SrLaPd10 (space group Pmmm) by r2SCAN → density of states at the Fermi level 0.92 per eV per atom
Sc6TeSe3 (space group P2_1/m) by r2SCAN → density of states at the Fermi level 0.47 per eV per atom
Y2Ta2GeSi (space group P4mm) by r2SCAN → density of states at the Fermi level 0.31 per eV per atom
Ba2Au6ZnAl (space group R-3m) by r2SCAN → density of states at the Fermi level 0.40 per eV per atom
Ru4PdGa5 (space group P4/mmm) by r2SCAN → density of states at the Fermi level 0.61 per eV per atom
Ta3PdAu (space group I4mm) by r2SCAN → density of states at the Fermi level 0.54 per eV per atom
Ag3Zn7 (space group C2/m) by r2SCAN → density of states at the Fermi level 0.22 per eV per atom
Sc5Pt4Sn (space group P4/mmm) by r2SCAN → density of states at the Fermi level 0.56 per eV per atom
Mg3In (space group R-3m) by r2SCAN → density of states at the Fermi level 0.40 per eV per atom
Zr3NiPdAuZn3 (space group P-6) by r2SCAN → density of states at the Fermi level 0.67 per eV per atom
LaMnC (space group P-1) by r2SCAN → density of states at the Fermi level 0.28 per eV per atom
SrNiGeN (space group P4/nmm) by r2SCAN → density of states at the Fermi level 0.30 per eV per atom
LaYIrGa (space group Amm2) by r2SCAN → density of states at the Fermi level 0.75 per eV per atom
Hf5Mn4Co (space group P4/mmm) by r2SCAN → density of states at the Fermi level 0.79 per eV per atom
ZrRhPtGa (space group I-4m2) by r2SCAN → density of states at the Fermi level 0.14 per eV per atom
Co3Sn5Ge (space group C2/m) by r2SCAN → density of states at the Fermi level 0.25 per eV per atom
TiRhIr2Al4 (space group R-3m) by r2SCAN → density of states at the Fermi level 0.41 per eV per atom
La2Pd6AuB (space group C2/m) by r2SCAN → density of states at the Fermi level 0.27 per eV per atom
Nb2MoCu (space group P4/mmm) by r2SCAN → density of states at the Fermi level 0.90 per eV per atom
Ca2BiPtO6 (space group P21/c) by r2SCAN → density of states at the Fermi level 0.075 per eV per atom
La2Ni2AsP (space group P-6m2) by r2SCAN → density of states at the Fermi level 0.35 per eV per atom
FePt6Zn5 (space group Immm) by r2SCAN → density of states at the Fermi level 0.26 per eV per atom
RhGa4Al (space group I4/mcm) by r2SCAN → density of states at the Fermi level 0.42 per eV per atom
Zr9W4Ni (space group P6_3/mmc) by r2SCAN → density of states at the Fermi level 0.86 per eV per atom